Simulation summary

amorphous InGaZnO4 (cooled at 3 K/ps), 12 non-hydroxyl O atoms (those within 4 Å of the defect) at interstitial H (charge +1; as a hydroxyl; nearest metals In at 2.5 Å, In at 2.7 Å, In at 2.7 Å, Zn at 2.7 Å and Ga at 2.7 Å)
functional: r2SCAN
remark: not checked against measurements; a learned potential made the glass; without the cell's charged background, about 0.2 eV higher per unit of positive charge
mean initial-state O 1s binding-energy shift (relative to the same atoms without the defect): 0.18 eV

amorphous In-Ga-Zn-O (In:Ga:Zn = 2:1:3), In atom (bonded to 6 O at 2.08 to 2.32 Å), defect-free, quenched sample 2
functional: LAK on r²SCAN geometries
remark: such values missed their lab check, which had only other elements; a learned potential made the glass
quadrupole coupling C_Q of ¹¹⁵In: 192 MHz

one N2 molecule on free-standing graphene with a divacancy whose 4 rim atoms are replaced by O
functional: RPBE-D3(0) on r²SCAN+rVV10 geometries
remark: r2SCAN+rVV10 missed its lab check on the few such cases measured; partly strain, at r2SCAN+rVV10's lattice constant
energy relative to the free gas (at the transition state for passing through): 4.71 eV
barrier to pass through the sheet from its physisorption well: 4.83 eV

low quartz (SiO$_2$), defect pair of a boron dopant on a silicon site and the hydrogen interstitial, charge 0, C1 symmetry, local vibrational mode: the 2nd highest of 7
functional: r2SCAN
remark: its lab check passed, but had no case like this
harmonic wavenumber: 1352 cm-1
harmonic wavenumber (¹⁰B in place of ¹¹B at the defect's B): 1389 cm-1
harmonic wavenumber (¹⁸O in place of ¹⁶O at an O 1.37 Å from the defect's B): 1340 cm-1

freestanding anatase (I41/amd) TiO$_2$ (001) slab with 6 cation layers, in-plane lattice relaxed, with areas as cut, bare
functional: r²SCAN+rVV10
remark: not checked against measurements
mean bond length of O bound to 2 cations (at the surface): 1.86 Å
mean Bader charge of O bound to 2 cations (at the surface): -1.13 e
mean bond length of O bound to 3 cations (at the surface): 1.95 Å
mean Bader charge of O bound to 3 cations (at the surface): -1.19 e

Ge(SiH$_3$)(OH)$_2$-SiH$_3$ + H$_2$O$_2$ reaction in water (Ge–Si bond oxidation, cluster model of SiGe), 4 further explicit waters, etchant at 1 mol/L, multistep oxidation
functional: LC-ωPBE-D3(BJ)/SMD//B3LYP-D4
remark: this method missed its lab check; in ωB97M-V/SMD it lies below a neighboring minimum, so is no barrier from that side
Gibbs energy of the first transition state relative to the separated reactants (Si-O forms and 2 H transfers, 25 °C): 76.5 kJ/mol

the gas-phase dissociation AlMe3(OH2)⁻ → AlMe2(OH2)⁻ (as loosely held pieces) + CH3
functional: ωB97M-V//ωB97X-D3(BJ)
remark: not checked against measurements; more diffuse functions might bind the anion more
dissociation energy at 0 K: 3.01 eV

h-BN, lanthanum dopant on a boron site
functional: DD-RSH-CAM
remark: the carriers may be the host's own; less sure for a partly filled d or f shell
transition level above valence band (+1/0): 1.48 eV
transition level below conduction band (+1/0): 5.25 eV
transition level above valence band (0/-1): 5.79 eV
transition level below conduction band (0/-1): 0.94 eV

oxygen vacancy near the a-HfO$_2$/a-In$_3$GaZn$_2$O$_8$ interface, 2.0 Å into the amorphous HfO2 from interface 1, at a site bonded to 2 Hf + 1 Zn
functional: HSE06
remark: one site in one model; one charge is only metastable; the carrier is trapped on other atoms nearby; not converged with the cell's size; this method missed its lab check
transition level above valence band of amorphous In3GaZn2O8 (+1/0): 2.32 eV
transition level below conduction band of amorphous In3GaZn2O8 (+1/0): -0.05 eV
transition level above valence band of amorphous HfO2 (+1/0): 2.75 eV
transition level below conduction band of amorphous HfO2 (+1/0): 2.80 eV

decomposition of adsorbed Mo(NH$_2$)(CO) to adsorbed Mo(CO) and NH$_2$ over the Mo/N-terminated (001) surface of β-Mo$_2$N
functional: harmonic transition-state theory on optB88-vdW//rev-vdW-DF2
remark: the same calculation in rev-vdW-DF2 missed its lab check on barriers
log10 of the forward rate constant in s⁻¹ (200 °C): 2.1
log10 of the forward rate constant in s⁻¹ (300 °C): 4.0
log10 of the forward rate constant in s⁻¹ (400 °C): 5.4
log10 of the backward rate constant in s⁻¹ (300 °C, per site at unit coverages): 10.0

Hf in place of one Si atom 2.7 Å below the Si-terminated IrSi(011) surface, axes b < a < c
functional: r²SCAN+rVV10 on rescaled rev-vdW-DF2 geometries
remark: the same calculation in rev-vdW-DF2 missed its lab check on pure metals; a whole plane shifted sideways, so it may depend on the slab's size; reference state: a whole plane shifted sideways, so it may depend on the slab's size
segregation energy (from the like site 4.5 Å deep, negative if this site is favored): -0.57 eV

hydroxyl-covered wurtzite-type ZnO(0001) bearing 5.6 bridge-bonded OH groups per square nanometer, surface O atom (bonded to 3 Zn, and to In of the adsorbate; 0.1 Å below the adsorbate-free surface's top heavy atom) beside the adsorbed product of the step O-H* + InMe3 → O-InMe2* + CH4, coverage 0.92 per nm²
functional: r²SCAN+rVV10
remark: the slab has an unscreened polarization field; the product may have lower forms
shortest bond length O-Zn: 2.03 Å
longest bond length O-Zn: 2.18 Å
bond length O-In (to the adsorbate): 2.12 Å